{"formula": "Ba2Au3InBi4", "sg": "P-4m2", "xc": "r²SCAN+rVV10", "mean Bader basin volume V_Bader of Ba [Å³]": 29.5, "mean Bader basin volume V_Bader of Au [Å³]": 28.9, "mean Bader basin volume V_Bader of In [Å³]": 26.3, "mean Bader basin volume V_Bader of Bi [Å³]": 31.5}